Within SevenNet-0 (machine-learned potential), SiP in C2/m, monoclinic (remark: doubtful: it includes the strain energy of another functional's geometry) is found to have an energy relative to the Cmc21 phase of 0.810 meV atom⁻¹. SiSe in P63mc, hexagonal was studied in vdW-DF, where its energy relative to the Cmc21 phase equals 461.9 meV atom⁻¹.